Calculated properties

BeHgGe2As4 [I-4] / r²SCAN / hole effective mass (harmonic mean over directions): 0.081 mₑ
Ca2In2S5, two-dimensional structure, two layers, parallel, S over In / rVV10 / binding energy per unit area between the two layers: 0.323 J/m^2